{"compound": "BiFe(BO3)2", "space_group": "R-3", "method": "r²SCAN+U", "dE_g/dP [meV/GPa]": -4.8, "calculated hydrostatic deformation potential of the gap (dE_g/dlnV) [eV]": 0.73, "calculated direct band gap deformation potential ∂Eg,dir/∂ln V [eV]": 0.63, "log-log slope of magnetic moment versus volume": 0.03, "B [GPa]": 152}
{"compound": "Ga2BiOF7", "space_group": "Imm2", "method": "r²SCAN", "dE_g/dP [meV/GPa]": 7.3, "calculated hydrostatic deformation potential of the gap (dE_g/dlnV) [eV]": -0.48, "calculated direct band gap deformation potential ∂Eg,dir/∂ln V [eV]": -1.18, "B [GPa]": 66.4}